Calculated properties

With DD-RSH-CAM, we obtain for rhombohedral BeCs4Sb2 (space group R-3m) a calculated band gap of 2.20 eV.
With DFT-r2SCAN, we obtain for D019 AlZr3 a density of states within about 0.2 eV of the Fermi level of 0.810 states/eV per atom.